Computed values

| Compound | Space group | Case | Method | Result |
|---|---|---|---|---|
| lanthanum oxyorthosilicate (La$_2$SiO$_5$) | C2/c | interstitial H, optimal growth conditions for forming the defect | r²SCAN with HSE06 band edges | formation energy at the VBM for charge state +1 -2.48 eV; formation energy at the VBM for charge state -1 5.55 eV |
| Nb$_2$GeSiSb$_2$ | P$\bar{4}$m2 | (1 0 0) surface, a half-occupied layer of NbGeSb termination above NbSiSb | r2SCAN | workfunction 4.49 eV |